DFT results

Compound & Symmetry & Method & Result & measured \\
\hline
K2Ni3Te4 & Fmmm & r2SCAN+rVV10 & magnetic moment 0.00 μB/atom & - \\
monoclinic PbS (lead monosulfide) & C2/m & r2SCAN, averaged at 300 K & mean hole mass 0.32 mₑ & PbS (halite, Fm-3m): hole mass = 0.1 m_e (density-of-states) \\
tetragonal Yb2BeSi2O7 & P-42_1m & DFT (r2SCAN) & formation energy -3.16 eV/atom & - \\
monoclinic KCu2NbS4 & P2 & hybrid DFT (HSE06) & calculated least direct gap 2.78 eV & - \\
tetragonal CaNiPdP2 & I-4m2 & DFT (r2SCAN) & volume 15.4 Å³/atom & - \\
Cs2AgBiCl6 & P-3m1 & r2SCAN+rVV10 & static dielectric constant 9.0 & - \\
rhombohedral ordered K0.5Na0.5NbO3 & R3 & r2SCAN, of the electrons alone, at long wavelengths & birefringence 0.079; refractive index 2.217 & K0.5Na0.5NbO3 (alloy, Amm2): refractive index = 2.247 (film, at 670 nm, in the basal plane, 298 K, waveguide refractometry) \\
cubic LiReO4 (lithium rhenate(VII)) & F-43m & DFT (r2SCAN) & formation energy -1.98 eV/atom & LiReO4 (phase not stated): formation enthalpy = -253.4 kcal/mol, or -1.831 eV/atom (298 K) \\